## CuAu-ordered GaP₀.₅As₀.₅
GGA-PBE results
remark: without LO-TO splitting
top optical phonon: 331 cm-1

## VNbO4 (space group I-4m2), spins ferromagnetic
PBE+rVV10L results
density of states within about 0.4 eV of the Fermi level: 0.515 states/eV per atom
spin polarisation near the Fermi level: 86.98 %
largest spin moment on one atom: 1.657 μB